First-principles data

YNb2O6 [C2/m] by r2SCAN+rVV10 => K0 136 GPa
CrCaTeO6 [P-31c] by DFT (r2SCAN) => K0 113 GPa
Zn2P2S6 [C2/m] by r2SCAN+rVV10 => K0 36 GPa
β-Mg3As2 [P-3m1] by DFT (r2SCAN) => K0 59 GPa